Simulation summary

ordered SnS1.5Se0.5 (Pmc21, no. 26), +2.4% uniaxial strain along [010] / r2SCAN+D3(BJ) (remark: doubtful) / hole effective mass m_h* harmonically averaged over directions: 0.686 m₀